Q: What does r2SCAN+rVV10 give for the reaction GaH(g) + H* → GaH2* (insertion in a surface bond) at a surface N atom on H-covered InN(000-1) surface (three-quarters of the surface atoms H-terminated, A = 1.30 nm² per cell)?
A: The R(Ga-N) in the transition-state geometry, new bond is 3.12 Å, the R(Ga-H) in the transition-state geometry, new bond is 1.74 Å, the TS bond length of the N–H bond that is cleaved is 1.58 Å and the ν$_{i}$(TS), lower bound is 1070 1/cm.

Task: estimate the PBEsol result for the band of the bend of OH bonded to Ga and In (the higher in wavenumber of 2 such; one mode per cell) at the reacting site before the step O-SiH3* + H2O → O-SiH2(OH)* + H2 (earlier: SiH3(NiPr2) binds at O-H and loses NiPr2 as HNiPr2) on OH-terminated amorphous InGaZnO$_{4}$ (6.9 OH nm⁻²) (1.2 nm² per periodic cell) (remark: not checked against measurements; one small patch, and a learned potential made the glass; rough, from few k-points).
Answer: in-plane IR intensity per cell (x + y) 100 km/mol

Task: estimate the PBEsol on r2SCAN geometries result for the recoil ejection of TiO from the surface of initially bare TiN(100), then modified (N replaced by 2 O: 8.4 per nm²) (kick along the outward normal to the group TiO as a whole with ligands that it shared with its neighbours, which has 1 Ti-N, 3 Ti-O and 2 O-Ti bonds to the surface and whose Ti lies 2.55 Å below the highest atom, 0.71 nm² cell at 0 K) (remark: not checked against measurements).
Answer: energy cost of removing a neutral TiO group with both fragment and surface held rigid 12.39 eV

Q: What does r2SCAN+rVV10//rev-vdW-DF2 give for Al(C$_{2}$H$_{5}$)F$_{2}$/NiAl(100) (Al-terminated) (remark: the same calculation in rev-vdW-DF2 missed its lab check on binding energies)?
A: The ΔG of adsorption at 200 °C and a pressure of 10 Pa, harmonic adsorbate model is -1.57 eV, the ΔG of adsorption at 300 °C and a pressure of 10 Pa, harmonic adsorbate model is -1.30 eV and the ΔG of adsorption at 400 °C and a pressure of 10 Pa, harmonic adsorbate model is -1.02 eV.